DFT results

Q: What does MACE-MPA-0 (machine-learned potential) give for copper zinc oxide (CuZnO2) in P3m1, no. 156?
A: The formation energy is -1.04 eV/atom.

Q: What does GGA-PBE give for cadmium cobalt oxide (CdCoO3) in P4/mmm, no. 123?
A: The density of states within about 0.2 eV of the Fermi level is 0.565 states/eV per atom, the spin polarisation near the Fermi level is -71.22 % and the largest spin moment on one atom is 1.643 μB.

Q: What does GGA-PBE give for Pb2HfZrO6 in Fm-3m?
A: The hole mass (harmonic mean over directions) is 0.452 m_e.

Task: estimate the GGA-PBE result for Ag2Cu3NiAl2 in R3m (at 3 GPa).
Answer: volume 13.5 Å³/atom

Task: estimate the GGA-PBEsol result for TlBiSe2 in R-3m (on the lattice of TlBiS2).
Answer: mean distance to the nearest neighbour 2.934 Å and mean distance from the Se site to its 6 nearest neighbours 2.974 Å

Task: estimate the GGA-PBEsol result for cadmium iron selenide (CdFeSe2) in Cm, no. 8 (sheared by +4.5% between the [001] and [010] axes).
Answer: net magnetic moment 0.00 μB/atom

Q: What does PBE+D3(BJ) give for ordered AlTe0.25Se0.25S0.5 in P3m1, no. 156 (+0.75% uniaxial strain parallel to [1-100])?
A: The lattice constant a is 3.744 Å, the lattice constant c is 16.12 Å, the density is 3.229 g/cm³, the mean distance to the nearest neighbour is 2.440 Å, the shortest distance from S to its first shell of neighbours is 2.366 Å and the longest distance from S to its first shell of neighbours is 2.374 Å.

Task: estimate the HSE06@PBE result for barium tin oxide (BaSn3O4) in Cm, no. 8.
Answer: theoretical smallest direct gap 1.489 eV

Task: estimate the PET-OMat-S (machine-learned potential) result for gold aluminum gallium sulfide (Au3Al2GaS6) in Cm, no. 8.
Answer: bulk modulus 35 GPa

Q: What does GGA-PBE give for Pb2MgSe2Te in P-3m1, no. 164 (+2.4% uniaxial strain parallel to [0001])?
A: The hole mass (harmonic mean over directions) is 0.232 m_e, the energy relative to the unstrained cell is 2.610 meV/atom and the uniaxial stress, positive in tension is 1.284 GPa.

Q: What does GGA-PBE give for In2BSb3 in P-3m1, no. 164?
A: The density of states within about 0.2 eV of the Fermi level is 0.443 states/eV per atom.

Task: estimate the rVV10 result for NbSn2S6 in P-3m1 (at 6 GPa).
Answer: volume 20.0 Å³/atom